Q: What does r2SCAN meta-GGA give for Sc6ZrGe (scandium zirconium germanide) (P-6m2)?
A: The energy of formation is -0.12 eV per atom.

Task: estimate the r2SCAN meta-GGA result for Ca2YH7 (calcium yttrium hydride) (Imm2).
Answer: energy of formation -0.64 eV per atom

Q: What does r²SCAN+U give for NaFeF6 (sodium iron fluoride) (P42nm)?
A: The energy of formation is -2.17 eV per atom.

Q: What does r2SCAN meta-GGA give for Ra2AcTaO6 (radium actinium tantalum oxide) (C2/m)?
A: The energy of formation is -3.27 eV per atom.

Q: What does r2SCAN meta-GGA give for MoNiAs2 (P63/mmc)?
A: The energy of formation is -0.32 eV per atom.

Task: estimate the r2SCAN meta-GGA result for F4HfO2Zr (C2).
Answer: energy of formation -3.94 eV per atom

Task: estimate the r²SCAN+U+rVV10 result for CoThI6 (cobalt thorium iodide) (P-1).
Answer: energy of formation -0.92 eV per atom

Q: What does r2SCAN meta-GGA give for CmVO4 (I41/amd)?
A: The energy of formation is -3.17 eV per atom.